| Formula | Case | Method | Remark | Smallest-magnitude principal value of the ⁷³Ge hyperfine tensor [MHz] | ⁷³Ge hyperfine principal value A_2 (ordered by magnitude) [MHz] | Principal component of A(⁷³Ge) with the largest absolute value [MHz] |
|---|---|---|---|---|---|---|
| argutite (germania) | As_Ge, charge 0, spin 1/2, about D2h symmetry, nucleus: Ge with 6 O at 1.86 to 1.91 Å, 3.45 Å from the atom with the most spin, mean of 4 alike | HSE | this charge is never the stable one; the isotropic part lacks core polarization | -16.4 | -16.4 | -17.2 |
| germanium-I | B_Ge–S_Ge, at the measured lattice, charge 0, spin 1/2, about Cs symmetry, nucleus: Ge with 4 Ge at 2.44 to 2.45 Å, 3.94 Å from the atom with the most spin, mean of 2 alike | HSE | the isotropic part lacks core polarization | -14.8 | -15.4 | -19.0 |